{"compound": "AlMnNd3S7", "space_group": "P63", "method": "r2SCAN and HSE06", "highest polar longitudinal frequency [cm-1]": 496}
{"compound": "Rh2YSi2", "space_group": "I4/mmm", "method": "r²SCAN", "percent change of axes for 1 percent of volume (a)": 0.32, "percent change of axes for 1 percent of volume (c)": 0.36}
{"compound": "Cu2Sr4O7", "space_group": "P21/c", "method": "r²SCAN", "mean phonon frequency (Sr) [cm-1]": 145, "mean phonon frequency (Cu) [cm-1]": 271, "mean phonon frequency (O) [cm-1]": 371}
{"compound": "InMg5Y6", "space_group": "Cmmm", "method": "r²SCAN", "plasma energy (a) [eV]": 3.4, "plasma energy (b) [eV]": 3.0, "plasma energy (c) [eV]": 2.8}
{"compound": "SnSc2MnO6", "space_group": "R3", "method": "r2SCAN+U and HSE06", "remark": "signs depend on the cell's orientation", "piezoelectric strain coefficient (d11) [pC/N]": -0.8, "piezoelectric strain coefficient (d14) [pC/N]": 2.1, "piezoelectric strain coefficient (d15) [pC/N]": 1.5, "piezoelectric strain coefficient (d22) [pC/N]": 0.3, "piezoelectric strain coefficient (d31) [pC/N]": -0.7, "piezoelectric strain coefficient (d33) [pC/N]": 0.5}
{"compound": "TbP", "space_group": "Fm-3m", "method": "HSE06", "undoped Seebeck coefficient with scattering by density of states (300 K) [μV/K]": -5, "undoped Seebeck coefficient with scattering by density of states (600 K) [μV/K]": -10, "undoped Seebeck coefficient with scattering by density of states (900 K) [μV/K]": -14}
{"compound": "N2O4", "space_group": "P-1", "system": "n-type conduction", "method": "r2SCAN with spin–orbit coupling", "highest power factor over relaxation time (300 K) [×10¹⁰ W/(m K² s)]": 12, "highest power factor over relaxation time (600 K) [×10¹⁰ W/(m K² s)]": 24, "highest power factor over relaxation time (900 K) [×10¹⁰ W/(m K² s)]": 27}
{"compound": "AuAgP3", "space_group": "C2/m", "system": "p-type carriers", "method": "HSE06 with spin–orbit coupling", "highest power factor over relaxation time (300 K) [×10¹⁰ W/(m K² s)]": 3.7, "highest power factor over relaxation time (600 K) [×10¹⁰ W/(m K² s)]": 13, "highest power factor over relaxation time (900 K) [×10¹⁰ W/(m K² s)]": 27}
{"compound": "GaCuGeTe4", "space_group": "I-4", "method": "r2SCAN+rVV10 and r2SCAN", "elastic constant (C16) [GPa]": 0.1}
{"compound": "LaTe2", "space_group": "P4/nmm", "system": "n-type conduction", "method": "r2SCAN with spin–orbit coupling", "remark": "The undoped crystal's own electrons and holes change the coefficient by 10 μV/K or more up to 10²¹ per cm³ at 300 K, up to 10²¹ at 600 K and up to 10²¹ at 900 K, and the second set's often at heavier doping and lower temperature too. Those values, of which some even have their sign reversed, hang on the overlap, and on giving electrons and holes the same relaxation time. r2SCAN can close a real gap", "Seebeck coefficient at 900 K (doping 1e+18 per cm³) [μV/K]": 3, "Seebeck coefficient at 900 K (doping 1e+19 per cm³) [μV/K]": 3, "Seebeck coefficient at 900 K (doping 1e+20 per cm³) [μV/K]": 3, "Seebeck coefficient at 900 K (doping 1e+21 per cm³) [μV/K]": 5}
{"compound": "SnSr2S3F2", "space_group": "Pnma", "method": "r²SCAN", "strongest infrared line [cm-1]": 271, "strongest infrared line's intensity [km/mol]": 644, "total infrared intensity [km/mol]": 2414, "highest polar longitudinal frequency [cm-1]": 427}
{"compound": "CoLaTeO6", "space_group": "P312", "method": "r2SCAN and r2SCAN+U", "remark": "signs depend on the cell's orientation", "ions' part of the Pockels coefficient (r22) [pm/V]": -0.10, "ions' part of the Pockels coefficient (r41) [pm/V]": -0.28}